First-principles data

The (001) surface of CuIn3As2Se2 in P-4m2 (ending in half a plane of Cu over Se) was studied in r²SCAN+rVV10, where its displacement of surface copper atoms away from the middle of the slab equals -1.16 Å.

Within r2SCAN, the (1 1 1) surface plane of EuRh2 in Fd-3m (top layer a half-occupied layer of Rh, then Eu) is found to have a displacement of surface rhodium atoms away from the middle of the slab of -0.18 Å.

Within r2SCAN, the (1 1 0) surface plane of orthorhombic lanthanum orthotantalate (top layer O, then La) is found to have a displacement of surface oxygen atoms away from the middle of the slab of -0.10 Å.

Within r2SCAN, the (0001) surface plane of LaYPd2As2 in P-3m1 (top layer a half-occupied layer of La, then As) is found to have a displacement of surface lanthanum atoms away from the middle of the slab of -0.37 Å.

The (11-20) surface plane of GaAlSbAs in R3m (top layer GaAlSbAs, then GaAlSbAs) was studied in r²SCAN+rVV10, where its displacement of surface antimony atoms away from the middle of the slab equals 0.46 Å, its displacement of surface aluminum atoms away from the middle of the slab equals -0.40 Å, its displacement of surface arsenic atoms away from the middle of the slab equals -0.01 Å and its displacement of surface gallium atoms away from the middle of the slab equals -0.61 Å.

Within r2SCAN, the (0 0 1) surface plane of Ba4MgSi2N6 in Fddd (top layer Ba, then Ba and 2 N) (remark: The ionisation energy lies outside the usual range, so it may be wrong) is found to have a displacement of surface barium atoms away from the middle of the slab of -1.38 Å.

The (11-1) surface of CaWF5 in C2/c (ending in half a plane of W over 2 F) was studied in r²SCAN+U, where its displacement of surface tungsten atoms away from the middle of the slab equals -0.93 Å.

Within r2SCAN, the (101) surface of LaB2C2 in P4/mbm (ending in half a plane of La over BC) is found to have a displacement of surface lanthanum atoms away from the middle of the slab of -0.14 Å.

The (1 0 0) surface plane of Ba2GaBiP in P2_1/m (top layer P, then Ba) was studied in r²SCAN+rVV10, where its displacement of surface phosphorus atoms away from the middle of the slab equals 0.12 Å.

The (1 0 1) surface plane of PrRh2P2 in P4/nmm (top layer a half-occupied layer of Pr, then RhP) was studied in r2SCAN, where its displacement of surface praseodymium atoms away from the middle of the slab equals -0.21 Å.

Within r2SCAN, the (10-11) surface plane of Ti8C5 in R-3m (top layer a half-occupied layer of C, then 4 Ti) is found to have a displacement of surface carbon atoms away from the middle of the slab of -0.25 Å.

Within r2SCAN, the (11-20) surface plane of dysprosium hexacyanocobaltate(III) in P6_3/mmc (top layer 2 C, then 2 N and DyCoC2N2) is found to have a displacement of surface carbon atoms away from the middle of the slab of -1.10 Å.

Within r2SCAN, the (1 0 0) surface plane of Gd8Sn3O8 in C2/m (top layer a half-occupied layer of Sn, then O) is found to have a displacement of surface tin atoms away from the middle of the slab of -0.05 Å.

Within r2SCAN, the (0 1 0) surface plane of Sr6Zn2N in P2_1/c (top layer Sr, then Sr) is found to have a displacement of surface strontium atoms away from the middle of the slab of -0.07 Å.

Within r²SCAN+rVV10, the (10-10) surface plane of EuIn2P2 in P6_3/mmc (top layer In (out of InP), then P (out of InP) and Eu) is found to have a displacement of surface indium atoms away from the middle of the slab of -0.55 Å.

Within r2SCAN, the (0 0 1) surface plane of hexagonal tungsten bronze-type aluminium trifluoride (top layer a half-occupied layer of F, then F and Al) is found to have a displacement of surface fluorine atoms away from the middle of the slab of 0.02 Å.

Within r2SCAN, the (01-12) surface plane of Mg3WO6 in R-3 (top layer MgO2, then Mg) is found to have a displacement of surface magnesium atoms away from the middle of the slab of -0.38 Å and a displacement of surface oxygen atoms away from the middle of the slab of -0.08 Å.

The (1 0 0) surface plane of ordered Cd0.2Zn0.8Se in I-4m2 (top layer CdZn4Se5, then CdZn4Se5) was studied in r2SCAN, where its displacement of surface cadmium atoms away from the middle of the slab equals -0.42 Å.

The (11-20) surface plane of delafossite copper aluminum dioxide in R-3m (top layer CuAlO2, then CuAlO2) was studied in r2SCAN, where its displacement of surface copper atoms away from the middle of the slab equals -0.03 Å, its displacement of surface oxygen atoms away from the middle of the slab equals 0.04 Å and its displacement of surface aluminum atoms away from the middle of the slab equals -0.22 Å.

Within r²SCAN+rVV10, the (001) surface of C2H4O6P2Sn2 in P21/c (ending in Sn over O, HO, H, P, C, O and Sn) is found to have a displacement of surface tin atoms away from the middle of the slab of -0.38 Å.

The (0001) surface of BiSb2Te4 in R-3m (ending in Te over Sb) was studied in r²SCAN+rVV10, where its displacement of surface tellurium atoms away from the middle of the slab equals 0.01 Å.

The (0 1 -1) surface plane of Cu2WO4 in P-1 (top layer a half-occupied layer of Cu, then O) was studied in r2SCAN, where its displacement of surface copper atoms away from the middle of the slab equals -0.66 Å.

The (110) surface of MnSc2S4 in Fd-3m (ending in half a plane of S over half a plane of Sc, half a plane of S and MnScS2) was studied in r2SCAN, where its displacement of surface sulfur atoms away from the middle of the slab equals 0.07 Å.

Within r2SCAN, the (1 1 0) surface plane of FePd5 in Cmmm (top layer a half-occupied layer of Fe, then Pd) is found to have a displacement of surface iron atoms away from the middle of the slab of -0.38 Å.

Within r²SCAN+U, the (11-1) surface of Sr3NiScO6 in C2/c (ending in 2 Sr over O) is found to have a displacement of surface strontium atoms away from the middle of the slab of -0.19 Å.

Within r2SCAN, the (0 0 1) surface plane of MgPt5As in P4/mmm (top layer a half-occupied layer of As, then 2 Pt) is found to have a displacement of surface arsenic atoms away from the middle of the slab of -0.26 Å.

The (2 0 -1) surface plane of Rb2Gd4Cu4S9 in C2/m (top layer S, then S and Cu) was studied in r2SCAN, where its displacement of surface sulfur atoms away from the middle of the slab equals -0.13 Å.

The (111) surface of AlCr2Se4 in Fd-3m (ending in half a plane of Cr over Al) was studied in r2SCAN, where its displacement of surface chromium atoms away from the middle of the slab equals -0.34 Å.

Within r2SCAN, the (0 0 1) surface plane of trimanganese silicide in Pmmn (top layer 2 Mn, then Si) is found to have a displacement of surface manganese atoms away from the middle of the slab of 0.12 Å.

Within r2SCAN, the (0 0 1) surface plane of anticotunnite dilithium oxide (top layer Li, then O) is found to have a displacement of surface lithium atoms away from the middle of the slab of 0.03 Å.

Within r2SCAN, the (0 0 1) surface plane of TbCo2B2 in I4/mmm (top layer a half-occupied layer of Tb, then B) is found to have a displacement of surface terbium atoms away from the middle of the slab of -0.32 Å.

Within r2SCAN, the (1 0 0) surface plane of YAgSb2 in P4/nmm (top layer YAgSb2, then YAgSb2) is found to have a displacement of surface yttrium atoms away from the middle of the slab of -0.38 Å, a displacement of surface silver atoms away from the middle of the slab of -0.34 Å and a displacement of surface antimony atoms away from the middle of the slab of 0.21 Å.